Calculated properties

crystal; symmetry; system; functional; result
VCu₂; -; (101) surface slab, t_film ≈ 10 Å, surface ∥ parent {331}_cubic, outermost Cu → Au; PBEsol; "average DOS within approximately ±0.2 eV of the Fermi level 0.940 states/eV per atom; DOS spin polarization near EF -0.04 %; largest single-site spin moment (m_max) 0.433 Bohr magnetons"
ordered Ba₀.₅Ca₀.₅(001) surface; P4/nmm; 9.0-Å-thick slab; HSE06; average DOS within approximately ±0.2 eV of the Fermi level 1.011 states/eV per atom
Mg₆RhAg(100) surface; I4/mmm; 11.4-Å-thick slab; r2SCAN; average DOS within approximately ±0.2 eV of the Fermi level 0.412 states/eV per atom
Sc₂ZrCoCu₂Al₃(010) surface; Amm2; 17.0-Å-thick slab; LDA; average DOS within approximately ±0.2 eV of the Fermi level 0.936 states/eV per atom